Calculations on the (010) surface of RbHS (P21/m) (10.1 Å film) with HSE06 yield a film thickness t from the outermost nuclear positions of 8.871 Å and a shortest interatomic distance of 1.344 Å.